First-principles data

At the PBEsol level, Si: the Si(001) surface with 1 B, 1 Cl and 4 H added, structure e9f254 shows an E − E$_{initial}$ of -0.53 eV.